r2SCAN-D4//PBE0-D3(BJ) gives the gas-phase reaction AlMe2(OiPr) → AlMe(OiPr) + Me (remark: not checked against measurements) a bond dissociation enthalpy at 298 K of 319.2 kJ/mol. ωB97M-V//PBE0-D3(BJ) predicts that the gas-phase reaction WCl2(OH)4 → WCl(OH)4 + Cl has a bond dissociation enthalpy at 298 K of 245.1 kJ/mol, a Gibbs energy of reaction at 298 K and 1 bar of 204 kJ/mol, a Gibbs energy of reaction at 500 K and 1 bar of 176 kJ/mol and a Gibbs energy of reaction at 700 K and 1 bar of 148 kJ/mol. r2SCAN-D4//PBE0-D3(BJ) gives the gas-phase reaction Hf(NMe2)3(Me-amd) → Hf(NMe2)2(Me-amd) + NMe2 (Me-amd: N,N'-dimethylacetamidinato) (remark: not checked against measurements) a bond dissociation enthalpy at 298 K of 360.5 kJ/mol. ωB97M-V//PBE0-D3(BJ) predicts that the gas-phase reaction WCl5(OH2) → WCl5 + H2O (remark: this method missed its lab check; spin-orbit coupling is treated only roughly) has a bond dissociation enthalpy at 298 K of 61.9 kJ/mol, a Gibbs energy of reaction at 298 K and 1 bar of 26 kJ/mol, a Gibbs energy of reaction at 500 K and 1 bar of 1 kJ/mol and a Gibbs energy of reaction at 700 K and 1 bar of -23 kJ/mol. r2SCAN-D4//PBE0-D3(BJ) predicts that the gas-phase reaction TeMeI → TeMe + I (remark: spin-orbit coupling is treated only roughly) has a bond dissociation enthalpy at 298 K of 163.4 kJ/mol. CCSD(T)//PBE0-D3(BJ) predicts that the gas-phase reaction Co(SiH3)(CO)4 → Co(SiH3)(CO)3 + CO (remark: a large T1 diagnostic) has a bond dissociation enthalpy at 298 K of 144.5 kJ/mol. CCSD(T)//PBE0-D3(BJ) gives the gas-phase reaction GaF3(SMe2) → GaF3 + Me2S a bond dissociation enthalpy at 298 K of 127.4 kJ/mol. r2SCAN-D4//PBE0-D3(BJ) predicts that the gas-phase reaction SnH2Me2 → SnH2Me + Me has a bond dissociation enthalpy at 298 K of 264.2 kJ/mol. r2SCAN-D4//PBE0-D3(BJ) predicts that the gas-phase reaction ZnCl(OAc) → ZnCl + OAc (remark: not checked against measurements) has a bond dissociation enthalpy at 298 K of 390.4 kJ/mol. CCSD(T)//PBE0-D3(BJ) predicts that the gas-phase reaction RhCp(CO)(OH2) → RhCp(CO) + H2O (remark: not checked against measurements; a ground state's spin is unsure) has a bond dissociation enthalpy at 298 K of 75.5 kJ/mol. r2SCAN-D4//PBE0-D3(BJ) predicts that the gas-phase reaction Si(NMe2)3(iPr-amd) → Si(NMe2)3 + iPr-amd (iPr-amd: N,N'-diisopropylacetamidinato) (remark: not checked against measurements) has a bond dissociation enthalpy at 298 K of 361.8 kJ/mol. ωB97M(2)//PBE0-D3(BJ) gives the gas-phase reaction Ir(Me-amd)(CO)2 → Ir(CO)2 + Me-amd (Me-amd: N,N'-dimethylacetamidinato) (remark: not checked against measurements; spin-orbit coupling is treated only roughly) a bond dissociation enthalpy at 298 K of 440.4 kJ/mol.